TaNbWAl9 (space group Fmm2), neutral Ta-on-Al antisite (next to 8 Al, 1 Nb, 1 Ta and 2 W), 36-atom cell, from the pure elements / DFT-r2SCAN / formation energy 0.7 eV
Zr3Ti2Pt3 (space group P6_3/mcm) / DFT-r2SCAN / a-axis length 8.116 Å / unit-cell edge length c 5.156 Å
ZrSeTe, neutral missing tellurium atom (VTe) in a sheet, supercell size: 48 atoms / DFT-r2SCAN / vacuum work function 4.8 eV
Ge2As2Te5 (space group P-3m1) / BEEF-vdW / computed largest energy gap near the Fermi level 0.428 eV / computed electronic gap between occupied and empty levels 0.428 eV
baryte (BaSO4), (001) facet, 7.1 Å thick film / r2SCAN+D3(BJ)-ATM / ionization potential (IP) 7.0 eV
KTlSe2 (space group I4/mcm) / DFT-PBEsol / atomic volume 28 Å³ per atom
CuAg3Hg2Sn2S4Se4 (space group P1) / DFT-PBEsol / ΔH_mix relative to Cu2HgSnS2Se2 (P1) and Ag2HgSnS2Se2 (P1) 5.918 meV per atom
(101) YB2C2 surface (space group I4/mcm), 12.7 Å thick film / PET-OMAD-S (machine-learned potential) / E_surf 1.8 J/m²